amorphous InGaZnO_x (In/Ga/Zn molar ratio 2/1/1), O atom (neighbours Zn at 1.90 Å (which has 3 O), In at 2.11 Å (6 O), In at 2.16 Å (3 O); 2.75 Å from the defect) at an O vacancy with one H 2.3 Å away (charge -1; as H on metal; the missing O was bonded to 1 In, 1 Ga and 1 Zn; the metals nearest to the vacant site are Ga at 1.6 Å, In at 1.8 Å, Zn at 2.6 Å, Zn at 2.9 Å and Ga at 3.4 Å) by LAK ΔSCF on r2SCAN geometries (remark: not checked against measurements; a learned potential made the glass; metals trap two of the electrons, and in HSE06 such forms are almost never as stable as charge +1; without the cell's charged background, about 0.2 eV higher per unit of positive charge) => oxygen 1s core-level binding energy minus its mean value in the film without defects -0.94 eV
surface-hydroxylated m-ZrO2(-111) (4.5 OH_br/nm²), O atom (bonded to C, and to Zr of the surface) of intact adsorbed benzaldehyde, coverage 0.75 per nm² by HSE06 ΔSCF on r2SCAN+rVV10 geometries (remark: not checked against measurements; a bond of the surface opens) => core-level O 1s binding-energy shift (relative to O bonded to C in gaseous benzaldehyde) -2.01 eV
La2O3(0001) (hexagonal, hydroxylated, 10.0 OH/nm²), surface O atom (bonded to 3 La, and to Al of the adsorbate; 0.7 Å below the adsorbate-free surface's top heavy atom) beside the adsorbed product of the step O-H* + AlMe2(OiPr) → O-AlMe(OiPr)* + CH4, coverage 0.83 per nm² by PBEsol ΔSCF on r2SCAN+rVV10 geometries (remark: its lab check passed, but had no case like this; one of several forms of this termination; the surface is metastable, as it has a lower form; the substrate's O line converged slowly; the product may have lower forms; a little less sure, as it converged slowly) => O 1s BE shift from the substrate signal 0.64 eV
(0001)-oriented α-Al2O3 with its surface hydroxylated to 15.3 bridging OH per nm², O atom (bonded to C and Zr; one of 4 alike) of intact adsorbed Zr(OMe)4, coverage 0.73 per nm² by r2SCAN ΔSCF on r2SCAN+rVV10 geometries (remark: not checked against measurements) => core-level O 1s binding-energy shift (relative to O bonded to C and Zr in gaseous Zr(OMe)4) -1.98 eV, initial-state part of the O 1s shift (relative to O bonded to C and Zr in gaseous Zr(OMe)4) -1.16 eV, final-state (screening) part of the O 1s shift (relative to O bonded to C and Zr in gaseous Zr(OMe)4) -0.82 eV
non-crystalline In-Zn oxide of metal composition In:Zn = 1:1, O atom (of a hydroxyl; neighbours Zn at 2.18 Å (which has 5 O), In at 2.24 Å (5 O), In at 2.25 Å (5 O); H at 0.986 Å; 0.99 Å from the defect) at interstitial H (charge +1; as a hydroxyl; nearest metals Zn at 2.3 Å, Zn at 2.3 Å, Zn at 2.6 Å, In at 2.6 Å and In at 2.8 Å) by r2SCAN ΔSCF (remark: a learned potential made the glass; without the cell's charged background, about 0.2 eV higher per unit of positive charge) => oxygen 1s core-level binding energy minus its mean value in the film without defects 1.20 eV
monoclinic HfO2 [P21/c], Ba on Hf's site next to N on O's site, charge +3, on the O site with 3 Hf at 2.04 to 2.14 Å, atom: O with 1 N at 1.26 Å, 2 Hf at 2.21 to 2.66 Å and 1 Ba at 2.50 Å, 1.3 Å from the defect by HSE06 ΔSCF on r2SCAN geometries (remark: such values missed their lab check) => O 1s binding energy shift with respect to the corresponding site in the pristine bulk 4.95 eV, O 1s core-level binding energy shift relative to the average over O sites in the perfect crystal 4.69 eV
amorphous InGaZnO_x (In/Ga/Zn molar ratio 5/1/6), O atom (neighbours Zn at 2.01 Å (which has 4 O), Zn at 2.03 Å (4 O), In at 2.04 Å (5 O), In at 2.18 Å (6 O)), defect-free, quenched sample 7 by r2SCAN ΔSCF (remark: not checked against measurements; a learned potential made the glass) => oxygen 1s core-level binding energy minus its mean value in the film without defects 0.15 eV
magnesium monoxide, Ga-F pair (Ga_Mg–F_O), charge 0, atom: O with 1 Ga at 2.10 Å and 5 Mg at 2.11 to 2.14 Å, 2.1 Å from the defect by HSE06 ΔSCF on r2SCAN geometries (remark: such values missed their lab check) => ΔBE(O 1s) vs. defect-free bulk 0.00 eV